First-principles data

At the DFT (r2SCAN) level, Y₅Sc₂S₈ (space group Immm, no. 71) shows a magnetization M of 0.00 Bohr magnetons per atom. According to DFT (r2SCAN), MgSc₈In₂₂TcS₄₈ (space group P1, no. 1) (remark: the magnetic order is undecided) has a magnetization M of 0.04 Bohr magnetons per atom. At the r²SCAN+D4 level, GaTeBr (space group P3m1, no. 156) shows a magnetization M of 0.00 Bohr magnetons per atom. At the DFT (r2SCAN) level, MgRu₂S₃ (space group I4/mmm, no. 139) shows a magnetization M of 0.00 Bohr magnetons per atom.